DFT-r2SCAN predicts that BeIn2S4 (I-42m) has a high-frequency dielectric constant ε_∞ (r2SCAN) of 5.50.